Simulation summary

We ran B3LYP on YCd4O(BO3)3 in Cm and found that its theoretical least direct gap is 4.07 eV.